Computed values

| Compound | Symmetry | Case | Theory | Remark | Surface formation energy [J/m2] |
|---|---|---|---|---|---|
| WPt$_5$ intermetallic | Cmmm, orthorhombic | (010) surface, 11.7 Å film | PBEsol | - | 1.94 |
| CaHSBr(11-20) surface | P6$_3$mc, hexagonal | 6.5 Å film | LDA | doubtful: it includes the strain energy of another functional's geometry | 0.40 |
| Y3Au4Ga2 | C2/m | (110) surface, 8.2 Å film | optB88-vdW | doubtful: it includes the strain energy of another functional's geometry | 1.44 |
| K$_2$Pb$_2$Ge$_2$O$_7$(10-10) surface | P-3, trigonal | 10.0 Å film | HISS | doubtful: it includes the strain energy of another functional's geometry | 0.68 |
| RuGa$_2$ intermetallic | Fddd, orthorhombic | (001) surface, 8.7 Å film | PBEsol | - | 1.90 |
| Sr2AuBi | Fm-3m | (110) surface, 8.3 Å film | PBEsol | - | 0.55 |
| potassium scandium selenide KScSe$_2$ | R-3m, rhombohedral | (11-20) surface, 7.9 Å film | r2SCAN+rVV10 | - | 0.63 |
| Pb2SeTe | Pmn21 | (100) surface, 4.5 Å film | HSE06 | - | 0.17 |
| Ru$_3$Ir intermetallic | P6$_3$/mmc, hexagonal | (10-10) surface, 9.3 Å film | HSE06 | doubtful: it includes the strain energy of another functional's geometry | 3.37 |
| MgPd2Cu | Fm-3m | (110) surface, 4.3 Å film | r²SCAN | - | 1.39 |
| LaPd$_2$Sn$_2$ intermetallic | C2/m, monoclinic | (010) surface, 13.6 Å film | HSE06 | doubtful: it includes the strain energy of another functional's geometry | 1.17 |
| yttrium tin nitride Y$_2$SnN | R-3m, rhombohedral | (11-20) surface, 3.5 Å film | mBEEF | doubtful: it includes the strain energy of another functional's geometry | 0.82 |
| niobium palladium silicide Nb$_2$PdSi$_2$ | P4/mbm, tetragonal | (100) surface, 19.1 Å film | PBEsol | - | 2.64 |
| Sc$_2$GeSe(10-10) surface | R-3m, rhombohedral | 6.6 Å film | BEEF-vdW | doubtful: it includes the strain energy of another functional's geometry | 1.43 |
| magnesium nickel phosphide MgNi$_5$P$_2$ | Immm, orthorhombic | (010) surface, 15.9 Å film | PBEsol | - | 1.92 |
| LaRuPdSi2 | I-4m2 | (100) surface, 6.2 Å film | r²SCAN | - | 1.70 |